First-principles data

* w-aluminum nitride, C_i diffusion, path: the lowest for long-range travel within one plane, charge +2: DFT (r2SCAN) (remark: not checked against measurements) migration barrier 1.40 eV
* TaSi2 [P6222], Mn migration by the interstitial mechanism: PBEsol on r2SCAN geometries (remark: not checked against measurements) migration energy along [001] 2.30 eV, barrier to long-range 3D migration 2.69 eV, E_sol of Mn at the highest saddle point (μ_Mn = E_bulk) 4.27 eV
* TiC (titanium carbide) [Fm-3m], vacancy-mediated migration of Cu, on the C sublattice, in a pair with one C vacancy: PBEsol on r2SCAN geometries (remark: not checked against measurements; activation energies built on it missed their lab check) barrier to long-range 3D migration 2.64 eV, highest saddle-point energy for solute jumps, relative to the most stable solute–vacancy pair 1.13 eV
* β-silicon nitride [P63/m], Sn_i diffusion, path: the lowest for long-range travel along one line, charge 0: DFT (PBEsol) (remark: not checked against measurements) migration barrier 0.08 eV, activation volume for migration (positive when the barrier increases with pressure) -0.5 Å³, ∂E_m/∂ε_biax in the (001) plane, tensile strain positive -10 meV/%, strain coefficient of the migration energy under uniaxial tension along [100] -3 meV/%
* Mo2C [Pbcn], Cu migration by the interstitial mechanism, axes a < c < b: RPBE on r2SCAN geometries (remark: not checked against measurements) migration energy along [001] 1.48 eV, barrier to long-range 3D migration 2.18 eV, E_sol of Cu at the highest saddle point (μ_Cu = E_bulk) 5.42 eV
* Al (aluminum) [Fm-3m], He_i diffusion, path: the lowest for long-range travel: RPBE migration barrier 0.11 eV
* Ta4N3 [I4/mmm], Cu migration by the interstitial mechanism, an ordered alloy: DFT (r2SCAN) (remark: not checked against measurements; a lower path may be missing) E_m in the (001) plane 4.10 eV, upper bound on the migration barrier for three-dimensional diffusion 4.51 eV, E_sol of Cu at the highest saddle point (μ_Cu = E_bulk) 7.55 eV
* Mo (molybdenum) [Im-3m], vacancy-mediated migration of Na, on the Mo sublattice, in a pair with one Mo vacancy: optB86b-vdW on r2SCAN geometries (remark: not checked against measurements) barrier to long-range 3D migration 1.24 eV, highest saddle-point energy for solute jumps, relative to the most stable solute–vacancy pair 0.31 eV, E_b(solute–vacancy), with E_b > 0 for attraction 0.28 eV
* TaB2 (tantalum diboride) [P6/mmm], Al_i diffusion: optB86b-vdW on r2SCAN geometries (remark: not checked against measurements) E_m in the (001) plane 3.17 eV, upper bound on the migration barrier for three-dimensional diffusion 4.12 eV, E_sol of Al at the highest saddle point (μ_Al = E_bulk) 11.10 eV, E_int − E_min, with E_int for the true interstitial and E_min for the lowest-energy form, on a host site 2.87 eV, diffusion barrier between interstitial sites, excluding paths that rest on a host atom's site 0.95 eV
* Ru (ruthenium) [P63/mmc], monovacancy, larger 250-site supercell: DFT (PBEsol) (remark: the same calculation in r2SCAN missed its lab check on diffusion in compounds, but not in pure metals) basal-plane migration energy 2.46 eV, E_m along c 2.52 eV
* diffusion of the Si vacancy along the (113) twin boundary in C54 TiSi2, with a the shortest axis and c the longest: DFT (r2SCAN) (remark: not checked against measurements) migration barrier along [1-10] 0.30 eV, in-plane diffusion barrier ⊥ [1-10] 0.68 eV, lowest activation energy for migration along the boundary minus that in the bulk -0.09 eV, migration barrier in the easiest direction minus the bulk's, plus the segregation energy -1.89 eV
* Ti2N (dititanium nitride) [P42/mnm], Co_i diffusion: HSE06 on r2SCAN geometries (remark: not checked against measurements; a hybrid on so coarse a k-mesh is unreliable in a metal) migration energy along [001] 0.24 eV